{"formula": "FeAuZn intermetallic", "sg": "P4/nmm, No. 129", "case": "Ni incorporated on the Fe sublattice, site fraction 1/8", "xc": "DFT (PBEsol)", "substitutional energy [eV]": -0.38}
{"formula": "Cu3AuIn5Sn3 intermetallic", "sg": "Cm, No. 8", "xc": "MACE-MPA-0 (machine-learned potential)", "polycrystalline shear wave velocity [km/s]": 1.478, "Debye temperature ΘD from the average sound velocity [K]": 174.1}
{"formula": "MnFe2F8", "sg": "I-42m", "case": "(101) surface, 8.7 Å film", "xc": "LDA+U", "remark": "not the ground state; doubtful: it includes the strain energy of another functional's geometry", "surface energy [J/m2]": 0.68}
{"formula": "Zr3NbCu2", "sg": "P4/mmm", "case": "(110) surface, 9.3 Å film", "xc": "DFT (PBEsol)", "surface energy [J/m2]": 1.79}
{"formula": "TeSe2", "sg": "C2/m, No. 12", "case": "2D sheet, 3-layer slab", "xc": "evGW0@r²SCAN", "theoretical direct gap Eg,dir [eV]": 1.861}
{"formula": "Ta2Ni2GeSi", "sg": "Pmc21, No. 26", "xc": "r2SCAN meta-GGA", "cell volume per atom [Å³/atom]": 13.6}
{"formula": "MnRhCoSi (manganese rhodium cobalt silicide)", "sg": "F-43m, No. 216", "case": "Ga incorporated on the Co sublattice, site fraction 1/8", "xc": "DFT (PBEsol)", "remark": "doubtful", "substitutional energy [eV]": 1.70}
{"formula": "PdGaO2", "sg": "R-3m", "xc": "SevenNet-0 (machine-learned potential)", "lowest Γ-point phonon frequency excluding acoustic modes (imaginary reported as negative) [1/cm]": 94.60}
{"formula": "Cd3Zn3S5Se", "sg": "P1, No. 1", "case": "neutral Zn-site vacancy (site 1 of 3), 24-site supercell", "xc": "DFT (PBEsol)", "remark": "doubtful: it relaxed to a cell whose proportions differ from the given one's by over 8%", "total spin magnetic moment of the cell [μB]": 0.244, "largest local magnetic moment (spin contribution) [μB]": 0.033}
{"formula": "Ba2SrNBi", "sg": "P2/m, No. 10", "case": "Sn incorporated on the Bi sublattice, site fraction 1/6", "xc": "DFT (PBEsol)", "remark": "doubtful", "total spin magnetic moment of the cell [μB]": 0.256, "largest local magnetic moment (spin contribution) [μB]": 0.113}
{"formula": "Hf4NiSn intermetallic", "sg": "P4/mcc, No. 124", "case": "Bi incorporated on the Sn sublattice, site fraction 1/4", "xc": "BEEF-vdW", "density of electronic states g(E) within roughly 0.4 eV on either side of the Fermi level [states/eV per atom]": 1.056}
{"formula": "Bi2Sb4Se4Te5", "sg": "P1, No. 1", "case": "neutral Se antisite on the Sb site (site 2 of 4), 30-site supercell", "xc": "r²SCAN+D3(BJ)-ATM", "remark": "doubtful", "total spin magnetic moment of the cell [μB]": 0.000, "largest local magnetic moment (spin contribution) [μB]": 0.000}
{"formula": "RbKAuP (rubidium potassium gold phosphide)", "sg": "Amm2, No. 38", "case": "Sn incorporated on the P sublattice (4-fold site), site fraction 1/8", "xc": "DFT (PBEsol)", "total spin magnetic moment of the cell [μB]": 0.988, "largest local magnetic moment (spin contribution) [μB]": 0.127}
{"formula": "Mg14YSn intermetallic", "sg": "Amm2, No. 38", "case": "neutral C interstitial, 32-site supercell", "xc": "optB88-vdW", "density of electronic states g(E) within roughly 0.4 eV on either side of the Fermi level [states/eV per atom]": 0.421}
{"formula": "CeSi2 (cerium silicide)", "sg": "I41/amd, No. 141", "case": "(110) facet, 10.0 Å thick film", "xc": "r2SCAN meta-GGA", "⟨dNN⟩ [Å]": 2.587, "geometric slab thickness excluding atomic radii [Å]": 8.704, "minimum distance between any two atoms [Å]": 2.314}
{"formula": "Mg3Sc2Au2Zn intermetallic", "sg": "P-4m2, No. 115", "case": "neutral Au antisite on the Sc site, 32-site supercell", "xc": "HSE06 hybrid DFT", "density of electronic states g(E) within roughly 0.4 eV on either side of the Fermi level [states/eV per atom]": 0.397}
{"formula": "RhAl5 intermetallic", "sg": "I4/mcm, No. 140", "case": "Ag incorporated on the Rh sublattice, doped with 12.5% silver", "xc": "vdW-DF-cx", "density of electronic states g(E) within roughly 0.4 eV on either side of the Fermi level [states/eV per atom]": 0.320}
{"formula": "Si4Sn3Ge", "sg": "P-43m", "case": "As substituting for Ge, 1 in 4", "xc": "DFT-LDA", "density of electronic states g(E) within roughly 0.4 eV on either side of the Fermi level [states/eV per atom]": 0.168}
{"formula": "In3AlP2Sb2", "sg": "Fmm2, No. 42", "case": "neutral Sb-site vacancy, 32-site supercell", "xc": "HSE06 hybrid DFT", "theoretical largest eigenvalue gap in the neighborhood of the Fermi level [eV]": 0.278, "theoretical occupied-unoccupied gap [eV]": 0.278, "total spin magnetic moment of the cell [μB]": 1, "largest local magnetic moment (spin contribution) [μB]": 0.173}
{"formula": "CuAuInAlTe4", "sg": "I-4, No. 82", "xc": "DFT (PBEsol)", "B0 [GPa]": 54}
{"formula": "Mg3Cd2HgTe6 (magnesium cadmium mercury telluride)", "sg": "Cm, No. 8", "xc": "HSE06 hybrid DFT", "lattice constant a [Å]": 17.04, "b lattice parameter [Å]": 4.612, "cell length c [Å]": 10.96}
{"formula": "HfZr5MnZn5 intermetallic", "sg": "Imm2, No. 44", "xc": "r2SCAN meta-GGA", "crystallographic density Dx [g cm⁻³]": 7.868, "⟨dNN⟩ [Å]": 2.809, "lattice constant a [Å]": 4.666, "b lattice parameter [Å]": 13.90, "cell length c [Å]": 6.615, "mean bond length at the Zr site for 14-fold coordination [Å]": 3.046}
{"formula": "Ti3Sn2N5 (titanium tin nitride)", "sg": "C2/m, No. 12", "case": "(100) facet, 20.0 Å thick film", "xc": "DFT (PBEsol)", "work function [eV]": 3.82}
{"formula": "Ti2Ru", "sg": "Cmcm", "case": "neutral Ti-on-Ru antisite, 36-atom cell", "xc": "r2SCAN meta-GGA", "average outward breathing displacement of the defect's nearest neighbours [Å]": 0.057, "maximum host-atom displacement [Å]": 0.208}
{"formula": "C15 CaPd2", "sg": "Fd-3m, No. 227", "case": "Na incorporated on the Ca sublattice, doped with 25% sodium", "xc": "SCAN", "density of electronic states g(E) within roughly 0.4 eV on either side of the Fermi level [states/eV per atom]": 0.444}
{"formula": "Heusler TiPd2Al", "xc": "DFT (PBEsol)", "density of electronic states g(E) within roughly 0.2 eV on either side of the Fermi level [states/eV per atom]": 0.840, "Fermi-surface average of vF [10⁵ m/s]": 3.030}
{"formula": "SrMg2Bi2", "sg": "P-1", "case": "Ca substituting for Sr, 1 in 5", "xc": "HSE06 hybrid DFT", "theoretical largest eigenvalue gap in the neighborhood of the Fermi level [eV]": 0.479, "theoretical occupied-unoccupied gap [eV]": 0.479}
{"formula": "Hf3Zr3AuSb2", "sg": "P31m", "case": "Pb substituting for Sb, 1 in 6", "xc": "r2SCAN meta-GGA", "substitutional energy [eV]": 1.31}
{"formula": "D019 MoIr3", "case": "Lu incorporated on the Mo sublattice, site fraction 1/6", "xc": "TPSS", "remark": "doubtful: it includes the strain energy of another functional's geometry", "substitutional energy [eV]": -1.26}
{"formula": "Rb3LaCl6", "sg": "R-3", "case": "neutral La-on-Rb antisite (site 2 of 2), 30-atom cell", "xc": "AM05", "theoretical largest eigenvalue gap in the neighborhood of the Fermi level [eV]": 4.841, "theoretical occupied-unoccupied gap [eV]": 0.091}
{"formula": "YHg3 intermetallic", "sg": "P63/mmc, No. 194", "case": "(0001) facet, 9.7 Å thick film", "xc": "r²SCAN+SOC", "remark": "doubtful", "density of electronic states g(E) within roughly 0.2 eV on either side of the Fermi level [states/eV per atom]": 0.636}
{"formula": "Mg4In5Ga", "sg": "P-1", "case": "neutral In vacancy (next to 1 Ga, 4 In and 7 Mg), 30-atom cell", "xc": "r²SCAN+D3(BJ)", "density of electronic states g(E) within roughly 0.4 eV on either side of the Fermi level [states/eV per atom]": 0.369}